Computed values

formula & space group & system & theory & remark & result \\
\hline
WAu5 & P-62m & biaxially strained by +2.4% in the (0001) plane & DFT-PBEsol & doubtful: two programs disagree under PBEsol & refractive index at a wavelength of 193 nm 1.173 \\
Ga3Al3N4As2 & P3m1 & with the lattice vectors of Ga3Al3N4P2 & DFT-PBEsol & - & refractive index at a wavelength of 193 nm 2.261; k at 193 nm 2.047 \\
Cs3SF & Pm-3m & - & DFT-PBEsol & - & refractive index at a wavelength of 193 nm 1.687; k at 193 nm 0.420; mean long-wavelength refractive index 1.965; birefringence Δn (ne − no) 0.000 \\
LaHfSbO6 & P312 & - & DFT-PBEsol & - & refractive index at a wavelength of 193 nm 2.661; k at 193 nm 0.709; mean long-wavelength refractive index 2.033; birefringence Δn (ne − no) -0.136 \\
Na2LiAg3C6 & R32 & - & DFT (r2SCAN) & - & refractive index at a wavelength of 193 nm 1.425; k at 193 nm 0.760 \\
Li9NSe3 & Pm-3m & - & DFT-PBEsol & - & refractive index at a wavelength of 193 nm 2.108; k at 193 nm 1.676; mean long-wavelength refractive index 2.245; birefringence Δn (ne − no) 0.000 \\
Al4GaN4As & I-4m2 & +1.5% [001] uniaxial strain & DFT-PBEsol & - & refractive index at a wavelength of 193 nm 2.079; k at 193 nm 2.115 \\
Zr4Au4AlGa3 & P-43m & +3% [001] uniaxial strain & DFT-PBEsol & doubtful: two programs disagree under PBEsol & refractive index at a wavelength of 193 nm 1.558 \\
HfPd4Sn3 & R-3m & - & DFT (r2SCAN) & doubtful: two programs disagree under PBEsol & refractive index at a wavelength of 193 nm 1.390 \\
CsClF6 & R-3 & - & DFT-PBEsol & doubtful: two programs disagree under PBEsol & refractive index at a wavelength of 193 nm 3.120; k at 193 nm 0.371 \\
ordered Ga0.8Al0.2P & I-4m2 & under 1.5 GPa pressure & hybrid DFT (HSE06) & doubtful & refractive index at a wavelength of 193 nm 2.103 \\
BaAl2TiO6 & R-3 & - & DFT-PBEsol & - & refractive index at a wavelength of 193 nm 2.343; k at 193 nm 0.687; mean long-wavelength refractive index 1.928; birefringence Δn (ne − no) -0.144 \\
In3Ga5N5As3 & Pmm2 & - & MVS & doubtful & refractive index at a wavelength of 193 nm 2.132 \\
In3Ga5Sb5As3 & Pmm2 & - & DFT (r2SCAN) & doubtful & refractive index at a wavelength of 193 nm 0.915 \\
Ba2GeS3 & C2/c & - & DFT (r2SCAN) & doubtful & refractive index at a wavelength of 193 nm 1.843 \\
RhAl3 & P63/mmc & - & DFT (r2SCAN) & doubtful: two programs disagree under PBEsol & refractive index at a wavelength of 193 nm 1.938 \\
In3Ga3PSb5 & Pmm2 & - & DFT-PBEsol & doubtful & refractive index at a wavelength of 193 nm 0.566 \\
AgPS3 & Immm & - & DFT-PBEsol & doubtful: it relaxed to a cell whose proportions differ from the given one's by over 8% & refractive index at a wavelength of 193 nm 2.522; k at 193 nm 1.381; mean long-wavelength refractive index 2.457 \\
W2RuCo3 & R-3m & with the lattice vectors of Nb2RuCo3 & DFT (r2SCAN) & - & refractive index at a wavelength of 193 nm 1.175; k at 193 nm 2.500 \\
Pb2AlTaO6 & Fm-3m & - & hybrid DFT (HSE06) & doubtful: two programs disagree under PBEsol & refractive index at a wavelength of 193 nm 3.112 \\